formula  space group  method  volume [Å³/atom]
Y₂TaNbO₈  C2  SevenNet-0 (machine-learned potential)  12.7